Simulation summary

an O vacancy near the interface of amorphous SiO2 on amorphous InGaZnO4 (model 2), 5.5 Å into the amorphous InGaZnO4 from interface 2, at a site bonded to 3 Ga + 1 In
functional: DFT-HSE06
remark: one site in one model; one charge is only metastable; not converged with the cell's size; a lower structure may be missing; this method missed its lab check
+2/+1 trap level above the valence band edge of amorphous InGaZnO₄: 3.74 eV
trap depth below the conduction band of amorphous InGaZnO₄, +2/+1 transition: -1.11 eV
+2/+1 trap level above the valence band edge of amorphous SiO₂: 4.49 eV
trap depth below the conduction band of amorphous SiO₂, +2/+1 transition: 2.98 eV

missing O atom near the interface of amorphous Al₂O₃ with amorphous InGaZnO₄, 0.2 Å into the amorphous InGaZnO4 from interface 1, at a site bonded to 1 Al + 1 Ga + 1 Zn
functional: TASK
remark: one site in one model; a metastable level in HSE06; the glass itself may hold the carrier; a lower structure may be missing; the same calculation in HSE06 missed its lab check
+2/+1 trap level above the valence band edge of amorphous InGaZnO₄: 2.22 eV